DFT results

Ti₄C₃ (Cmmm) by DFT (PBEsol) → total EPC strength λ 0.285, 300 K electron mean free path 8.741 nm
TaCo (Cmcm) by r2SCAN meta-GGA → total EPC strength λ 0.167, 300 K electron mean free path 13.85 nm
V6CN5 (Amm2), on the lattice of Ta6CN5 by r2SCAN meta-GGA → total EPC strength λ 0.274, 300 K electron mean free path 5.945 nm
Mo2NiRh (Pmm2) by r2SCAN meta-GGA → total EPC strength λ 0.413, 300 K electron mean free path 5.413 nm
α-Ti (P63/mmc), -2.4% uniaxial strain along [1-100] by r2SCAN meta-GGA → total EPC strength λ 0.615, 300 K electron mean free path 2.713 nm [observed: unstrained Ti (hcp, P63/mmc): electron–phonon coupling constant 0.38]
ScRhCuMg (F4̄3m) by DFT (PBEsol) (remark: doubtful: two programs disagree under PBEsol) → total EPC strength λ 0.438
Sr₂Ag₃In (Cm), at the lattice parameters of Ba₂Ag₃In by DFT (PBEsol) → total EPC strength λ 0.380, 300 K electron mean free path 5.530 nm
Ta2NbAl9 (Fmmm) by DFT (PBEsol) (remark: doubtful) → total EPC strength λ 0.107, 300 K electron mean free path 34.37 nm
Mo₆IrAl (Pm3̄) by r2SCAN meta-GGA → total EPC strength λ 1.025, 300 K electron mean free path 1.916 nm
CaPdAg₄ (F4̄3m) by r2SCAN meta-GGA → total EPC strength λ 0.369, 300 K electron mean free path 10.53 nm
Y3Ir2Zn (P4/mmm) by DFT (PBEsol) (remark: doubtful) → total EPC strength λ 0.297
Ti₃Ga (Pmmn) by DFT (PBEsol) → total EPC strength λ 0.461, 300 K electron mean free path 2.374 nm